Computed values

Within MACE-MPA-0 (machine-learned potential), Mg$_2$HgS$_2$Te (space group Imm2) (in the unit cell of Cd$_2$HgS$_2$Te) is found to have a bulk modulus K of 32 GPa.
ZrCoNi (space group Cmcm) was studied in EAM (force field), where its mean atomic volume equals 14.1 Å3/atom.
Within r2SCAN, La$_2$Ni$_2$In (space group P4/mbm) (biaxially strained by +1.2% in the (100) plane) is found to have a mean atomic volume of 22.7 Å3/atom.
W$_2$CrSe$_4$Te$_2$ (space group P3m1) (under biaxial strain of +1.5% in the (0001) plane, other dimensions fixed) was studied in rev-vdW-DF2, where its strain energy per atom equals 5.827 meV atom⁻¹ and its average in-plane stress (tensile positive) equals 2.772 GPa.